Simulation summary

formula; symmetry; method; result
CNiY; No. 131; phonons alone in r2SCAN, at 300 K; electron MFP at 300 K from r²SCAN 20.2 nm
MgV2O5; Cmcm; r2SCAN+rVV10; "elastic shear modulus 40 GPa; elastic modulus 108 GPa"